Simulation summary

BCl3/AlN(10-10), clean surface, molecular adsorbate, areal density 1.08 nm⁻² by r²SCAN+rVV10 (remark: at best metastable, as a reacted form is lower in r2SCAN+rVV10) -> deformation energy of the surface 0.05 eV, adsorbate contribution to the deformation energy 0.07 eV, interaction energy between the distorted adsorbate and distorted surface -0.87 eV, nonlocal vdW term of the adsorption energy -0.33 eV, adsorption-induced change in zero-point energy 0.01 eV, maximum harmonic frequency of the adsorbate 976 cm-1
δ-Ni2Si(100) (axes b < a < c), Ni-terminated: cyclo[C(CHCH3)CHCHCHCH]* → cyclo[C(CHCH2)CHCHCHCH]* + H* by rev-vdW-DF2 (remark: not checked against measurements) -> reaction energy with each species adsorbed separately 0.17 eV
reaction MoH2Cp2* → MoHCp2* + H* on Mo(110) precovered with 1.1 (Cp) per nm², slab cell with a surface area of 1.75 nm² by optB88-vdW//rev-vdW-DF2 (remark: the same calculation in rev-vdW-DF2 missed its lab check on clean surfaces' barriers; the barrier may be far too high, as the path may not begin at the reactant's lowest pose; only an estimate, as no saddle converged; the clean surface's value is doubtful) -> change in apparent activation energy relative to the clean surface, both measured from the gas phase 0.22 eV
alpha-quartz SiO2 (space group P3221, No. 154), arsenic at the silicon position complexed with interstitial oxygen (As_Si–O_i), lowest-energy configuration for each charge state by r²SCAN (remark: not checked against measurements) -> ΔV_rel (q = +1, E_F = E_V) 11.9 Å3, relaxation volume of the defect with charge +1, electron chemical potential at the CBM 26.8 Å3, change in formation energy per unit tensile biaxial strain in the (001) plane for charge state +1 with the Fermi level at the valence band maximum -9 meV/%, rate of change of the formation energy with uniaxial-stress tensile strain along [100], q = +1, Fermi energy at the valence band edge, lowest value over orientations -10 meV/%, formation energy change per unit tensile strain under [100] uniaxial stress, highest value over orientations, q = +1, E_F at the valence band maximum 1 meV/%
4H-SiC (space group P63mc, No. 186), oxygen interstitial (O_i), polytype 4H, defect charge 0, C position with 4-fold Si coordination at 1.88-1.90 Å by r²SCAN (remark: such values missed their lab check) -> initial-state C 1s core-level binding energy shift relative to the pristine crystal for an atom 1.4 Å from the defect center 0.73 eV, initial-state C 1s core-level binding energy shift relative to the pristine crystal for an atom 2.3 Å from the defect center -0.36 eV, initial-state C 1s core-level shift (CLS) in binding energy vs. pristine bulk, mean over 2 atoms 2.7 Å from the defect centre 0.03 eV, initial-state C 1s core-level shift (CLS) in binding energy vs. pristine bulk, mean over 2 atoms 2.8 Å from the defect centre 0.03 eV, initial-state C 1s core-level shift (CLS) in binding energy vs. pristine bulk, mean over 2 atoms 3.2 Å from the defect centre 0.14 eV, initial-state C 1s core-level binding energy shift relative to the pristine crystal for an atom 3.7 Å from the defect center -0.31 eV
isolated vanadium atom on a free-standing hexagonal BN monolayer with a quadruple vacancy, formed by removing one N atom and the three atoms bonded to it, relaxed adsorbed position, 68 atoms per periodic cell of the sheet by HSE06+rVV10 on r²SCAN+rVV10 geometries -> E_HOMO − E_vac (atom side) -6.22 eV, E_LUMO vs. vacuum level on the side with the atom -5.36 eV
the gas-phase dissociative electron attachment e⁻ + ZnEt(NiPr2) → Zn(NiPr2)⁻ + C2H5 by ωB97M-V//ωB97X-D3(BJ) (remark: not checked against measurements) -> thermochemical threshold at 0 K 1.72 eV
hydroxylated wurtzite ZnO(0001), with 5.6 bridging OH per nm², surface O atom (bonded to Zn, and to Mo of the adsorbate; accepting an H bond from O; 0.6 Å above the adsorbate-free surface's top heavy atom) beside intact adsorbed MoO2Cl2, coverage 0.92 per nm² by HSE06 ΔSCF on r²SCAN+rVV10 geometries (remark: its lab check passed, but had no case like this; the slab has an unscreened polarization field; partly dissociated, with a bond stretched by over 18%; the slab's own field lowers the top's lines by roughly 0.2 eV against the substrate's; a bond of the surface opens) -> oxygen 1s ionisation energy referred to the adsorbate-free surface's vacuum level after calibration against a single measured line 533.91 eV, oxygen 1s core-electron binding energy shift (ΔCEBE) from the same level in the substrate 0.79 eV
the first intermediate in the aqueous cleavage of the Si-N bond of Si(NH2)2(OH)-NHSiH3 (a cluster model of silicon nitride) by water (helped by acetic acid), 3 further explicit waters, etchant at 1 mol/L, associative path; at this point: adduct by ωB97M-V/SMD//B3LYP-D4 -> Si–N(leaving group) Wiberg bond index 0.76, IAO-derived charge of the silicon center 1.76 e, net atomic charge of the leaving N from IAO population analysis -1.19 e
an isolated pair of neutral P and Pt atoms, lowest electronic state found, relative to the separate atoms by scalar-relativistic PBE0 (remark: not checked against measurements; lacks spin-orbit coupling, which matters here) -> V(r = 1.6 Å) 1.826 eV, V(r = 1.8 Å) -2.722 eV, V(r = 2 Å) -3.796 eV
orthorhombic-phase Hf0.5Zr0.5O2 with TiN(111) top and bottom electrodes and 5.6 O atoms added per nm², N atom (bonded to 4 Ti at 1.85 to 2.43 Å; 2.2 Å from the defect's centre; 0.4 Å into the electrode from the electrode's outer plane that the polarization points towards) at interstitial O (2.6 Å into the electrode from the electrode's outer plane that the polarization points towards) in a stack by PBEsol ΔSCF on r²SCAN geometries (remark: atoms' shifts narrowly missed their lab check; one small model of the interface; the oxide has a head-to-head domain wall) -> N 1s BE shift vs. the same atom without the defect -1.28 eV, N 1s binding-energy shift excluding final-state screening, vs. the same atom with no defect -1.03 eV, final-state contribution to the N 1s core-level shift relative to the same atom without the defect -0.25 eV
gaseous W(NH2), name: amidotungsten by PBE0-D3(BJ)//ωB97X-D3(BJ) (remark: not checked against measurements) -> vertical photodetachment energy of the anion 0.72 eV